Calculated properties

Compound	Symmetry	Case	Functional	Conduction-band effective mass [m_0]
MnZnMo2O8	P2	1 + 1 superlattice	r2SCAN	1.40